{"compound": "W(110)/monazite-structured LaPO4(010) interface", "method": "r2SCAN+rVV10", "metal–substrate distance [angstrom]": 2.18}
{"compound": "W(110)/La-terminated X1 oxyorthosilicate-structured La2SiO5(010) interface", "method": "r2SCAN+rVV10", "metal–substrate distance [angstrom]": 2.22}